Q: What does DFT (r2SCAN) give for W<sub>3</sub>Al<sub>8</sub> [No. 12]?
A: The B<sub>0</sub> is 164 GPa.

Q: What does DFT (r2SCAN) give for SrLa<sub>3</sub>Cu<sub>2</sub>O<sub>8</sub> [No. 38]?
A: The 4d-projected local density of states at the Fermi level per eV per strontium atom is 0.008, the 5d-projected local density of states at the Fermi level per eV per lanthanum atom is 0.005, the 4f-projected local density of states at the Fermi level per eV per lanthanum atom is 0.003, the 3d-projected local density of states at the Fermi level per eV per copper atom is 0.19 and the 2p-projected local density of states at the Fermi level per eV per oxygen atom is 0.048.

Q: What does DFT (r2SCAN) give for Pd<sub>5</sub>Se [No. 12]?
A: The elastic constant C<sub>46</sub> is 14.6 GPa.

Task: estimate the DFT (r2SCAN) result for NiSn<sub>4</sub> [No. 68].
Answer: E<sub>form</sub> 0.00 eV/atom